Calculated properties

- clean Mo(110) surface, band of the antisymmetric Mo-O stretch of O bonded to C and three Mo (one mode per cell) at the reacting site before the step OMe* → O* + CH3* (earlier: OMe is adsorbed alone), cell covering 1.1 square nanometres: PBEsol average bond length for the stretching mode 2.204 Å
- (101) surface of α-cristobalite SiO2 with 4.9 Q³ silanols/nm², band of the O-H stretch of OH bonded to Si (one mode per cell) at the reacting site after the step O-HfI3* + H → O-HfI2* + HI (earlier: HfI4 binds at O-H and loses I as HI), cell covering 1.6 square nanometres: r²SCAN+rVV10 (remark: the product may have lower forms) average bond length for the stretching mode 0.962 Å, Cartesian force constant of the bonded pair projected onto the bond axis 49.8 eV/Å²
- Si(100)-(2×1), with one H on each dimer atom, band of the B-H stretch of BH bonded to B and Si (one mode per cell) at the reacting site after the step Si-H* + B2H6 → Si-B2H5* + H2, 1.2 nm² cell: rev-vdW-DF2 (remark: the product may have lower forms) average bond length for the stretching mode 1.200 Å
- amorphous InGaZnO4 with 6.9 OH per nm², band of the Ga-O stretch of OH bonded to Ga (the higher in wavenumber of 2 such; one mode per cell) at the reacting site before the step O-H* + HfCl4 → O-HfCl3* + HCl, 1.2 nm² cell: rev-vdW-DF2 (remark: one small patch, and a learned potential made the glass) average bond length for the stretching mode 1.807 Å
- clean AlN(10-10), band of the antisymmetric Al-N stretch of N bonded to three Al and Si (mixed with the skeletal bend at Al bonded to four N; the higher in wavenumber of 2 such; 2 modes per cell) at the reacting site after the step SiMe3(NMe2) → SiMe3* + NMe2*, cell covering 0.9 square nanometres: PBEsol (remark: the product may have lower forms) average bond length for the stretching mode 1.931 Å
- β-Si3N4(0001) with 6.0 NH2/nm² and 6.0 NH/nm², band of the N-H stretch of hydrogen-bonded NH2 bonded to Hf and Si (one mode per cell) at the reacting site after the step N-H* + HfCl4 → N-HfCl3* + HCl, cell covering 1.5 square nanometres: r²SCAN+rVV10 (remark: the product may have lower forms) average bond length for the stretching mode 1.026 Å, Cartesian force constant of the bonded pair projected onto the bond axis 36.2 eV/Å², hydrogen-bonded H···Cl separation 2.21 Å
- clean Ru(0001) surface, band of the antisymmetric C-H stretch of CH3 bonded to O (2 modes per cell) at the reacting site before the step OMe* → O* + CH3* (earlier: OMe is adsorbed alone), cell covering 1.0 square nanometres: r²SCAN+rVV10 average bond length for the stretching mode 1.093 Å, Cartesian force constant of the bonded pair projected onto the bond axis 30.0 eV/Å²
- clean Ir(111) surface, band of the Ir-F stretch of F bonded to Ir (one mode per cell) at the reacting site after the step MoF6 → MoF5* + F*, cell covering 1.0 square nanometres: PBEsol (remark: the product may have lower forms) average bond length for the stretching mode 1.940 Å
- hydroxylated m-HfO2(001) with 7.6 bridging OH/nm², band of the O-H stretch of hydrogen-bonded OH bonded to two Hf (the 2nd highest in wavenumber of 3 such; one mode per cell) at the reacting site before the step O-H* + (O)2HfCl2* → (O)3HfCl* + HCl (earlier: HfCl4 binds at O-H and loses Cl as HCl, then the grafted group loses Cl as HCl to another O-H; one surface proton had also moved), cell covering 1.1 square nanometres: PBEsol average bond length for the stretching mode 1.009 Å
- (2×1)-reconstructed Si0.5Ge0.5(100) surface with each dimer atom capped by a single H, band of the C-H stretch of CH2 bonded to C and N (the higher in wavenumber of 2 such; 2 modes per cell) at the reacting site after the step Si-H* + Hf(NEtMe)4 → Si-Hf(NEtMe)3* + HNEtMe, cell covering 1.2 square nanometres: rev-vdW-DF2 (remark: one random arrangement of the alloy; the product may have lower forms) average bond length for the stretching mode 1.105 Å